Relaxed structures from a DFT study of these cases:
- a parallel bilayer of MoSi2N4 in AbBcBbA BcCaCcB stacking; under a vertical pressure of 8 GPa, sites lettered from the bottom, anions in capitals
- a parallel bilayer of MoSi2N4 midway between AbBcBbA BcCaCcB and AbBcBbA CaAbAaC stacking; under a vertical pressure of 8 GPa, sites lettered from the bottom, anions in capitals
- a parallel bilayer of MoSi2N4 in AbBcBbA AbBcBbA stacking; under a vertical pressure of 8 GPa, sites lettered from the bottom, anions in capitals
- a parallel bilayer of MoSi2N4 sliding from AbBcBbA BcCaCcB to AbBcBbA CaAbAaC stacking; under a vertical pressure of 8 GPa, sites lettered from the bottom, anions in capitals
- a parallel bilayer of MoSi2N4 with its upper layer shifted 1/6 of the cell's long diagonal from AbBcBbA AbBcBbA stacking; under a vertical pressure of 8 GPa, sites lettered from the bottom, anions in capitals
- a parallel bilayer of MoSi2N4 with its upper layer shifted 5/12 of the cell's long diagonal from AbBcBbA AbBcBbA stacking; under a vertical pressure of 8 GPa, sites lettered from the bottom, anions in capitals

They can include metastable forms, forms that only their symmetry keeps from distorting, and reference structures, such as a clean host or a free molecule. Many lattices were held, and may come from another functional.

A free-standing sheet (2 Mo, 8 N and 4 Si atoms), relaxed in r2SCAN+rVV10 under a vertical pressure of 8 GPa:
14
Lattice="2.5036 -1.4454 0 2.5036 1.4454 0 0 0 32" pbc="T T F"
N 0 0 7.628
Si 1.669 0 8.103
N 1.669 0 9.827
Mo 3.338 0 11.062
N 1.669 0 12.296
Si 1.669 0 14.019
N 0 0 14.501
N 0 0 17.499
Si 1.669 0 17.981
N 1.669 0 19.704
Mo 3.338 0 20.938
N 1.669 0 22.173
Si 1.669 0 23.897
N 0 0 24.372

A free-standing sheet (2 Mo, 8 N and 4 Si atoms), relaxed in r2SCAN+rVV10 with the layers' lateral shift held under a vertical pressure of 8 GPa:
14
Lattice="2.5036 -1.4454 0 2.5036 1.4454 0 0 0 32" pbc="T T F"
N 0.033 0 7.734
Si 1.701 0 8.209
N 1.684 0 9.933
Mo 3.347 0 11.167
N 1.67 0 12.402
Si 1.626 0 14.125
N 4.96 0 14.606
N 0.878 0 17.394
Si 2.543 0 17.875
N 2.504 0 19.598
Mo 4.165 0 20.833
N 2.49 0 22.068
Si 2.473 0 23.791
N 0.803 0 24.266

A free-standing sheet (2 Mo, 8 N and 4 Si atoms), relaxed in r2SCAN+rVV10 under a vertical pressure of 8 GPa:
14
Lattice="2.5036 -1.4454 0 2.5036 1.4454 0 0 0 32" pbc="T T F"
N 0 0 7.829
Si 1.669 0 8.304
N 1.669 0 10.028
Mo 3.338 0 11.263
N 1.669 0 12.498
Si 1.669 0 14.22
N 0 0 14.699
N 1.669 0 17.299
Si 3.338 0 17.78
N 3.338 0 19.503
Mo 0 0 20.738
N 3.338 0 21.972
Si 3.338 0 23.696
N 1.669 0 24.171

A free-standing sheet (2 Mo, 8 N and 4 Si atoms), relaxed in r2SCAN+rVV10 with the layers' lateral shift held under a vertical pressure of 8 GPa:
14
Lattice="2.5036 -1.4454 0 2.5036 1.4454 0 0 0 32" pbc="T T F"
N 4.996 0 7.813
Si 1.658 0 8.288
N 1.664 0 10.012
Mo 3.335 0 11.247
N 1.668 0 12.481
Si 1.684 0 14.204
N 0.016 0 14.683
N 2.073 0 17.315
Si 3.744 0 17.796
N 3.755 0 19.519
Mo 0.419 0 20.754
N 3.759 0 21.988
Si 3.765 0 23.712
N 2.096 0 24.187

A free-standing sheet (2 Mo, 8 N and 4 Si atoms), relaxed in r2SCAN+rVV10 with the layers' lateral shift held under a vertical pressure of 8 GPa:
14
Lattice="2.5036 -1.4454 0 2.5036 1.4454 0 0 0 32" pbc="T T F"
N 5.006 0 7.795
Si 1.668 0 8.27
N 1.668 0 9.994
Mo 3.337 0 11.229
N 1.668 0 12.464
Si 1.672 0 14.186
N 0.002 0 14.666
N 2.505 0 17.334
Si 4.176 0 17.814
N 4.172 0 19.536
Mo 0.834 0 20.771
N 4.172 0 22.006
Si 4.172 0 23.73
N 2.503 0 24.205

A free-standing sheet (2 Mo, 8 N and 4 Si atoms), relaxed in rev-vdW-DF2 under a vertical pressure of 8 GPa:
14
Lattice="2.5144 -1.4517 0 2.5144 1.4517 0 0 0 32" pbc="T T F"
N 0 0 7.607
Si 1.676 0 8.087
N 1.676 0 9.82
Mo 3.353 0 11.054
N 1.676 0 12.287
Si 1.676 0 14.02
N 0 0 14.509
N 0 0 17.491
Si 1.676 0 17.98
N 1.676 0 19.713
Mo 3.353 0 20.946
N 1.676 0 22.18
Si 1.676 0 23.913
N 0 0 24.393

A free-standing sheet (2 Mo, 8 N and 4 Si atoms), relaxed in rev-vdW-DF2 with the layers' lateral shift held under a vertical pressure of 8 GPa:
14
Lattice="2.5144 -1.4517 0 2.5144 1.4517 0 0 0 32" pbc="T T F"
N 0.035 0 7.715
Si 1.711 0 8.195
N 1.692 0 9.929
Mo 3.362 0 11.162
N 1.678 0 12.396
Si 1.631 0 14.128
N 4.979 0 14.616
N 0.884 0 17.384
Si 2.556 0 17.872
N 2.514 0 19.604
Mo 4.183 0 20.838
N 2.501 0 22.071
Si 2.482 0 23.805
N 0.805 0 24.285

A free-standing sheet (2 Mo, 8 N and 4 Si atoms), relaxed in rev-vdW-DF2 under a vertical pressure of 8 GPa:
14
Lattice="2.5144 -1.4517 0 2.5144 1.4517 0 0 0 32" pbc="T T F"
N 0 0 7.813
Si 1.676 0 8.293
N 1.676 0 10.026
Mo 3.353 0 11.26
N 1.676 0 12.493
Si 1.676 0 14.226
N 0 0 14.71
N 1.676 0 17.287
Si 3.353 0 17.775
N 3.353 0 19.507
Mo 0 0 20.741
N 3.353 0 21.974
Si 3.353 0 23.707
N 1.676 0 24.187

A free-standing sheet (2 Mo, 8 N and 4 Si atoms), relaxed in rev-vdW-DF2 with the layers' lateral shift held under a vertical pressure of 8 GPa:
14
Lattice="2.5144 -1.4517 0 2.5144 1.4517 0 0 0 32" pbc="T T F"
N 5.017 0 7.795
Si 1.664 0 8.275
N 1.671 0 10.009
Mo 3.349 0 11.242
N 1.675 0 12.476
Si 1.693 0 14.208
N 0.017 0 14.694
N 2.081 0 17.305
Si 3.759 0 17.793
N 3.771 0 19.525
Mo 0.421 0 20.758
N 3.776 0 21.992
Si 3.782 0 23.725
N 2.106 0 24.205

A free-standing sheet (2 Mo, 8 N and 4 Si atoms), relaxed in rev-vdW-DF2 with the layers' lateral shift held under a vertical pressure of 8 GPa:
14
Lattice="2.5144 -1.4517 0 2.5144 1.4517 0 0 0 32" pbc="T T F"
N 5.028 0 7.778
Si 1.675 0 8.258
N 1.675 0 9.991
Mo 3.352 0 11.224
N 1.675 0 12.458
Si 1.68 0 14.19
N 0.002 0 14.677
N 2.516 0 17.323
Si 4.194 0 17.81
N 4.19 0 19.542
Mo 0.837 0 20.776
N 4.19 0 22.009
Si 4.19 0 23.742
N 2.513 0 24.222

A free-standing sheet (2 Mo, 8 N and 4 Si atoms), relaxed in optB86b-vdW under a vertical pressure of 8 GPa:
14
Lattice="2.5139 -1.4514 0 2.5139 1.4514 0 0 0 32" pbc="T T F"
N 0 0 7.603
Si 1.676 0 8.085
N 1.676 0 9.819
Mo 3.352 0 11.053
N 1.676 0 12.286
Si 1.676 0 14.019
N 0 0 14.511
N 0 0 17.489
Si 1.676 0 17.981
N 1.676 0 19.714
Mo 3.352 0 20.947
N 1.676 0 22.181
Si 1.676 0 23.915
N 0 0 24.397

A free-standing sheet (2 Mo, 8 N and 4 Si atoms), relaxed in optB86b-vdW with the layers' lateral shift held under a vertical pressure of 8 GPa:
14
Lattice="2.5139 -1.4514 0 2.5139 1.4514 0 0 0 32" pbc="T T F"
N 0.035 0 7.711
Si 1.711 0 8.193
N 1.692 0 9.927
Mo 3.362 0 11.161
N 1.678 0 12.394
Si 1.63 0 14.127
N 4.977 0 14.617
N 0.884 0 17.382
Si 2.556 0 17.873
N 2.514 0 19.606
Mo 4.182 0 20.84
N 2.5 0 22.073
Si 2.481 0 23.807
N 0.805 0 24.289

A free-standing sheet (2 Mo, 8 N and 4 Si atoms), relaxed in optB86b-vdW under a vertical pressure of 8 GPa:
14
Lattice="2.5139 -1.4514 0 2.5139 1.4514 0 0 0 32" pbc="T T F"
N 0 0 7.809
Si 1.676 0 8.291
N 1.676 0 10.025
Mo 3.352 0 11.258
N 1.676 0 12.492
Si 1.676 0 14.225
N 0 0 14.712
N 1.676 0 17.285
Si 3.352 0 17.776
N 3.352 0 19.508
Mo 0 0 20.742
N 3.352 0 21.976
Si 3.352 0 23.709
N 1.676 0 24.192

A free-standing sheet (2 Mo, 8 N and 4 Si atoms), relaxed in optB86b-vdW with the layers' lateral shift held under a vertical pressure of 8 GPa:
14
Lattice="2.5139 -1.4514 0 2.5139 1.4514 0 0 0 32" pbc="T T F"
N 5.016 0 7.791
Si 1.664 0 8.273
N 1.67 0 10.007
Mo 3.348 0 11.241
N 1.675 0 12.474
Si 1.693 0 14.207
N 0.017 0 14.695
N 2.08 0 17.303
Si 3.758 0 17.793
N 3.77 0 19.526
Mo 0.421 0 20.76
N 3.775 0 21.993
Si 3.781 0 23.727
N 2.106 0 24.21

A free-standing sheet (2 Mo, 8 N and 4 Si atoms), relaxed in optB86b-vdW with the layers' lateral shift held under a vertical pressure of 8 GPa:
14
Lattice="2.5139 -1.4514 0 2.5139 1.4514 0 0 0 32" pbc="T T F"
N 5.027 0 7.773
Si 1.675 0 8.256
N 1.675 0 9.989
Mo 3.351 0 11.223
N 1.675 0 12.457
Si 1.679 0 14.189
N 0.002 0 14.679
N 2.516 0 17.321
Si 4.193 0 17.811
N 4.189 0 19.543
Mo 0.837 0 20.777
N 4.189 0 22.011
Si 4.189 0 23.744
N 2.513 0 24.227

A free-standing sheet (2 Mo, 8 N and 4 Si atoms), relaxed in LDA under a vertical pressure of 8 GPa:
14
Lattice="2.4929 -1.4392 0 2.4929 1.4392 0 0 0 32" pbc="T T F"
N 0 0 7.677
Si 1.662 0 8.152
N 1.662 0 9.873
Mo 3.324 0 11.092
N 1.662 0 12.312
Si 1.662 0 14.033
N 0 0 14.517
N 0 0 17.483
Si 1.662 0 17.967
N 1.662 0 19.688
Mo 3.324 0 20.908
N 1.662 0 22.127
Si 1.662 0 23.848
N 0 0 24.323

A free-standing sheet (2 Mo, 8 N and 4 Si atoms), relaxed in LDA with the layers' lateral shift held under a vertical pressure of 8 GPa:
14
Lattice="2.4929 -1.4392 0 2.4929 1.4392 0 0 0 32" pbc="T T F"
N 0.034 0 7.79
Si 1.695 0 8.265
N 1.677 0 9.986
Mo 3.333 0 11.205
N 1.664 0 12.425
Si 1.617 0 14.145
N 4.937 0 14.627
N 0.876 0 17.372
Si 2.533 0 17.855
N 2.492 0 19.575
Mo 4.147 0 20.795
N 2.48 0 22.014
Si 2.461 0 23.736
N 0.799 0 24.21

A free-standing sheet (2 Mo, 8 N and 4 Si atoms), relaxed in LDA under a vertical pressure of 8 GPa:
14
Lattice="2.4929 -1.4392 0 2.4929 1.4392 0 0 0 32" pbc="T T F"
N 0 0 7.894
Si 1.662 0 8.369
N 1.662 0 10.09
Mo 3.324 0 11.309
N 1.662 0 12.529
Si 1.662 0 14.25
N 0 0 14.728
N 1.662 0 17.269
Si 3.324 0 17.751
N 3.324 0 19.472
Mo 0 0 20.691
N 3.324 0 21.91
Si 3.324 0 23.632
N 1.662 0 24.107

A free-standing sheet (2 Mo, 8 N and 4 Si atoms), relaxed in LDA with the layers' lateral shift held under a vertical pressure of 8 GPa:
14
Lattice="2.4929 -1.4392 0 2.4929 1.4392 0 0 0 32" pbc="T T F"
N 4.974 0 7.875
Si 1.65 0 8.35
N 1.656 0 10.071
Mo 3.32 0 11.291
N 1.661 0 12.51
Si 1.679 0 14.231
N 0.017 0 14.71
N 2.063 0 17.288
Si 3.727 0 17.77
N 3.739 0 19.49
Mo 0.418 0 20.71
N 3.743 0 21.929
Si 3.75 0 23.65
N 2.088 0 24.125

A free-standing sheet (2 Mo, 8 N and 4 Si atoms), relaxed in LDA with the layers' lateral shift held under a vertical pressure of 8 GPa:
14
Lattice="2.4929 -1.4392 0 2.4929 1.4392 0 0 0 32" pbc="T T F"
N 4.985 0 7.857
Si 1.661 0 8.331
N 1.661 0 10.053
Mo 3.323 0 11.272
N 1.661 0 12.491
Si 1.665 0 14.212
N 0.002 0 14.693
N 2.495 0 17.307
Si 4.158 0 17.788
N 4.154 0 19.509
Mo 0.83 0 20.728
N 4.154 0 21.947
Si 4.154 0 23.669
N 2.492 0 24.143

A free-standing sheet (2 Mo, 8 N and 4 Si atoms), relaxed in r2SCAN+rVV10 with the layers' lateral shift held under a vertical pressure of 8 GPa:
14
Lattice="2.5036 -1.4454 0 2.5036 1.4454 0 0 0 32" pbc="T T F"
N 2.503 1.421 7.772
Si 1.668 -0.024 8.247
N 1.668 -0.01 9.97
Mo 3.337 -0.006 11.205
N 1.668 -0.001 12.44
Si 1.672 0.031 14.163
N 2.506 -1.411 14.643
N 2.506 0.327 17.357
Si 4.176 0.33 17.837
N 4.172 0.362 19.56
Mo 0.833 0.368 20.795
N 4.172 0.372 22.03
Si 4.172 0.385 23.753
N 2.503 0.386 24.228
